Compound, Symmetry, Case, Method, Remark, Result
SrLaPd2P2, P-3m1, -, PBEsol+SOC, -, N(E) within ~0.2 eV of EF 0.242 states/eV per atom
ScYSi, "P4/nmm, no. 129", -, vdW-DF-cx, -, N(E) within ~0.2 eV of EF 1.136 states/eV per atom
SrCaPt3Zn, R3m, -, HSE06, -, N(E) within ~0.2 eV of EF 0.243 states/eV per atom; isotropic shear modulus μ (Hill approximation) 47.30 GPa; Hill-averaged Young's modulus 123.8 GPa; c11 195.4 GPa; c12 67.63 GPa; c13 65.40 GPa
BaTl2, Imma, -, PBEsol, -, N(E) within ~0.2 eV of EF 0.308 states/eV per atom
Cu₂FePd₃, "P4/mmm, no. 123", -, PBEsol, -, N(E) within ~0.2 eV of EF 0.526 states/eV per atom; spin polarization P close to the Fermi level -58.41 %; highest spin moment of any atom 3.234 μ_B
Al₃GaN₃As, "Pm, no. 6", +1.6% [100] uniaxial strain, AM05, -, N(E) within ~0.2 eV of EF 0.080 states/eV per atom; total energy per atom referenced to zero strain 2.304 meV per atom; uniaxial stress σ (positive in tension) 3.611 GPa
Pd₃B₂, "R3̄c, no. 167", -, PBEsol+SOC, -, N(E) within ~0.2 eV of EF 0.170 states/eV per atom
Ag₄Cu₄Ge, "I4/mmm, no. 139", -, BLYP, doubtful, N(E) within ~0.2 eV of EF 0.243 states/eV per atom
AgCu2Al, Pmm2, -, r2SCAN+rVV10, -, N(E) within ~0.2 eV of EF 0.255 states/eV per atom; Fermi velocity averaged over the Fermi surface 11.10 10⁵ m/s; ħω_p (directional average) 8.319 eV; ρ × λ (directional average) 8.363 10⁻¹⁶ Ω m²
MnFeLaSi₂, "I4̄m2, no. 119", -, SCAN, -, N(E) within ~0.2 eV of EF 0.595 states/eV per atom; spin polarization P close to the Fermi level -16.16 %; highest spin moment of any atom 3.304 μ_B
CuAl2-type Ta2Ni, I4/mcm, -, PBEsol, -, N(E) within ~0.2 eV of EF 0.991 states/eV per atom; isotropic shear modulus μ (Hill approximation) 87.47 GPa; Hill-averaged Young's modulus 233.3 GPa; c11 345.5 GPa; c12 205.9 GPa; c13 151.0 GPa
SrRhZn, Imma, -, revTPSS, -, N(E) within ~0.2 eV of EF 0.473 states/eV per atom